Formula	Symmetry	System	Functional	Remark	Result
Nb	Im-3m	H-N interstitial pair, 108-site cell, d(H–N) = 3.31 Å, 1 host neighbor in common, CN(H–Nb) = 4, CN(N–Nb) = 6	r²SCAN	not checked against measurements; the interaction reaches far, so further shells and periodic images may matter	pair binding energy (positive when binding is favorable) -0.124 eV
gas-phase dissociative ionization e⁻ + GaBr3(NCMe) → GaBr3⁺ + MeCN + 2 e⁻	-	NCMe: acetonitrile	CCSD(T)//ωB97X-D3(BJ)	not checked against measurements	reaction threshold energy from thermochemistry at 0 K 11.31 eV
(111) face of bare platinum	-	ordered monolayer of the alkyne C6H10 (R-C≡CH → RCC* + ½ H2, R = butyl), packing density 5 molecules/nm², 1 per supercell	rev-vdW-DF2	this kind of calculation missed its lab check; such changes were mostly too negative	change in work function after coating (Δφ) -2.30 eV
antiparallel bilayer of GaSe-type InTe in AbbA AccA stacking	-	stacking order: bottom → top, anions: uppercase	optB86b-vdW	not checked against measurements; sensitive to the choice of valence shells	energy relative to AbbA BaaB stacking 105.77 meV per unit cell; perpendicular distance between facing atomic planes of neighbouring layers 4.119 Å
near-interface indium vacancy in the Al2O3/As-terminated In0.5Ga0.5As(001) stack	-	d = 8.4 Å from interface 2 into In0.5Ga0.5As, bottom As-terminated (001) face of In0.5Ga0.5As facing Al2O3, 4-fold As coordination	r²SCAN	one site in one model; a metastable level in HSE06; a broken-symmetry spin state; the same calculation in HSE06 missed its lab check	E(-1/-2) − EV, with EV of In0.5Ga0.5As 0.17 eV
pre-reaction complex for the gas-phase abstraction reaction VCl4 + SiCl3 → VCl3 + SiCl4	-	triplet electronic state	PBE0-D3(BJ)//ωB97X-D3(BJ)	not checked against measurements	ΔH(298 K) relative to separated reactants -11.4 kJ mol⁻¹
free-standing wz-AlN(10-10) (bulk space group P6_3mc, thickness of 6 cation layers)	-	3×2 cell, bare, 1 In_Al per 92 Å² cell, dopants in the middle layers	r²SCAN+rVV10	not checked against measurements	⟨ECoN⟩ of In 4.0; avg. bond length (In) 2.096 Å; average Bader charge of In 1.54 e; mean bond-vector change far from the dopant atoms 0.01 Å
individual Mn atom on an uncovered InAs(110) substrate	-	-	r²SCAN+rVV10	this method missed its lab check on barriers; the search for paths was incomplete; a lower site may have been missed; the adatom is metastable, as it's lower once it enters or rearranges the surface; it may sink or react before it hops	adatom migration barrier for hopping in the most favorable direction 0.421 eV; hopping diffusion barrier along the second easiest direction 1.099 eV
monoclinic HfO2	P21/c	C on O's site next to Mg on Hf's site, charge -1, spin 1/2, on the O site with 3 Hf at a mean 2.08 Å, about C1 symmetry, nucleus: O with 4 Hf at 2.11 to 2.28 Å, 2.54 Å from the atom with the most spin	r²SCAN on HSE06 geometries	this charge is never the stable one; the sign means little, as η is near 1	eQV_zz/h at the ¹⁷O nucleus -1.09 MHz
diamond(100)-(2×1), with one H on each dimer atom, after adsorbing 1.0 HCl per nm²	-	1.01 nm² cell	r²SCAN+rVV10	a rebuilt layer, which a real surface needn't reach	number of broken back bonds per cell 1
amorphous InGaZnO_x (In/Ga/Zn molar ratio 2/1/3)	-	O atom (bonded to 2 Ga and 1 Zn; 3.53 Å from the defect) at an O vacancy holding one H (charge -1; as H on metal; the missing O was bonded to 2 In and 2 Zn; nearest metals Zn at 1.8 Å, Zn at 1.9 Å, In at 2.4 Å, In at 3.1 Å and Zn at 3.5 Å)	r²SCAN	not checked against measurements; a learned potential made the glass; the structure isn't a minimum in HSE06; it may ionize in a larger cell; metals trap two of the electrons, and in HSE06 such forms are almost never as stable as charge +1; without the cell's charged background, about 0.2 eV higher per unit of positive charge; with the core hole its sign may differ	O 1s BE shift (initial state only) vs. mean O BE of the defect-free film -0.38 eV; O 1s binding energy shift in the initial-state approximation, relative to the same atom without the defect -0.13 eV
diffusion of the Si vacancy along the coincidence interface of C54 TiSi2(001) with N-terminated wurtzite AlN(000-1)	-	matched at 4:9 surface cells, rotated by 0.1°, AlN strained by 2.5% and 1.9%, with a the shortest axis and c the longest	GGA-PBEsol	the same calculation in r2SCAN missed its lab check; an idealized interface	activation energy for migration along [110] 1.39 eV; migration activation energy in-plane, at right angles to [110] 1.39 eV; lowest-direction migration energy relative to bulk 0.91 eV; migration barrier in the easiest direction minus the bulk's, plus the segregation energy -1.21 eV
cyclo[CH(SiI)CHCHCHCH]* → cyclo[CH(Si)CHCHCHCH]* + I* step on C54-TiSi2(131) (Si/Ti termination, axes a < b < c)	-	-	rev-vdW-DF2	not checked against measurements	reaction energy at infinite separation of the adsorbed species -0.76 eV
wet-chemical Si-Ge bond oxidation in SiGe (SiH3-GeH3 cluster) by aqueous H2O2 containing HF	-	3 additional explicit water molecules, 1 M preassociated etchant, stepwise oxidation	ωB97M-V/C-PCM//B3LYP-D4	this method missed its lab check	Gibbs free energy of association of the separated reactants into the reactant complex at 25 °C 34.2 kJ mol⁻¹; G(adduct intermediate) − G(separated reactants) at 25 °C 114.5 kJ mol⁻¹; ΔG(TS2) vs. separated reactants, Ge–O bond forming, Si–Ge and O–O bonds breaking, 2 H transfers, T = 25 °C 138.8 kJ mol⁻¹; Gibbs free energy of the product complex relative to the separated reactants at 25 °C -402.6 kJ mol⁻¹
bare Ag(111)	-	ordered monolayer of the phosphonic acid C12H11O3P (R-PO(OH)2 → RPO3H* + ½ H2, R = biphenyl-4-yl)	BEEF-vdW on rev-vdW-DF2 geometries	not checked against measurements; a small difference, which magnifies errors	reaction energy per additional molecule as coverage goes from 3.47 to 3.97 nm⁻² (negative if favourable) -0.9 eV; reaction energy per additional molecule as coverage goes from 3.97 to 4.63 nm⁻² (negative if favourable) -1.1 eV
NbAl3	I4/mmm	vacancy-assisted zinc migration, substitutional on the Al site, paired with an Al vacancy, chemical potentials limited by the elemental phases or spontaneous vacancy formation, competing compounds neglected	r²SCAN	this method missed its lab check; diffusion in real samples may be far faster	diffusion activation energy at the equilibrium vacancy concentration under Nb-rich conditions 3.08 eV; diffusion activation energy at the equilibrium vacancy concentration under Al-rich conditions 3.72 eV
Ni2Al3	P-3m1	iridium substitutional on aluminum (Ir_Al), lowest-energy inequivalent site, rich limits bounded by the elemental phases or spontaneous vacancy formation, competing compounds not considered	r²SCAN	not checked against measurements	Ir impurity formation energy in the Ni-rich limit, referenced to bulk Ir 0.27 eV; Ir impurity formation energy in the Al-rich limit, referenced to bulk Ir 1.33 eV
Si28B6P4O75 glass (a borophosphosilicate with Si, B and P in the atomic proportions 14:3:2)	-	reaction Si-O + HBr → Si-Br + H-O of one molecule with one Si-O bond, local geometry of one site picked for a low-energy final state: 1.6 Å bond from the attacked Si (4 O ligands) to the leaving O (bound to 1 B and 1 Si, 140° apart)	rev-vdW-DF2 on r²SCAN+rVV10 geometries	not checked against measurements; the glass is a bond-switching model	relative energy ΔE of the reactant complex (free gas + empty glass = 0) -0.24 eV
O vacancy with added H near the interface of Al2O3 on InAs(001) terminated by In	-	0.4 Å into the amorphous Al2O3 from interface 1, the upper cation-terminated (001) face of InAs against Al2O3	r²SCAN	one site in one model; shallow levels aren't counted; includes a wider rearrangement of the stack	sole stable charge state within the InAs band gap 1 e
CF2CCHC(CF2)OH adsorbed on Al/Cu-terminated θ-CuAl2(101)	-	-	rev-vdW-DF2	this method missed its lab check on binding energies	adsorption free energy in the harmonic approximation at 200 °C and 10 Pa -0.79 eV; adsorption free energy in the harmonic approximation at 300 °C and 10 Pa -0.48 eV; adsorption free energy in the harmonic approximation at 400 °C and 10 Pa -0.17 eV
ordered ZnSe0.25S0.75	P-43m	lithium substitutional on zinc (Li_Zn), ordered alloy	HSE	this charge state isn't settled	nearest-neighbour Li–S distance, charge state +1 2.25 Å; Li dopant offset from the lattice site at q = +1 0.51 Å; nearest-neighbour Li–S distance, charge state -1 2.36 Å; Li dopant offset from the lattice site at q = -1 0.06 Å
AlAs	F-43m	primary knock-on aluminum atom, 10.9 eV PKA bonded to 4 As, 144-atom supercell, 0 K, recoil along [0.27 -0.77 1], 48° from the direction to a bonded neighbor, impact parameter 1.0 Å relative to the Al atom 3.9 Å ahead, single trajectory	r²SCAN molecular dynamics	-	t(E_pot,max) 142.1 fs; recoil atom displacement at peak potential energy 4.99 Å; d_min(Al–Al) reached in the cell 2.35 Å; shortest Al-As interatomic distance in the supercell during the trajectory 1.99 Å; d_min(As–As) reached in the cell 3.13 Å
Au_ad on free-standing ML BiOCl	-	-	rev-vdW-DF2	-	stable charge state at midgap Fermi level 1 e
CH2CH2OH adsorbed on Ru(0001) precovered with 1.3 hfac per nm²	-	1.59 nm² cell, hfac: hexafluoroacetylacetonate	RPBE//rev-vdW-DF2	the same calculation in rev-vdW-DF2 missed its lab check on clean surfaces; the clean surface's cell may differ in width	change in adsorption energy relative to the clean surface (positive = weaker binding) -0.22 eV